Simulation summary

## amorphous InGaZnO4 (cooled at 270 K/ps), O atom (bonded to 2 In and 1 Ga; 3.11 Å from the defect) at an O vacancy (charge +2; the missing O was bonded to 2 In and 1 Zn; nearest metals Zn at 2.0 Å, In at 2.0 Å, In at 2.6 Å, Ga at 3.1 Å and Ga at 3.2 Å)
LAK on r²SCAN geometries results
remark: such values missed their lab check; a learned potential made the glass
C_Q(¹⁷O): 4.67 MHz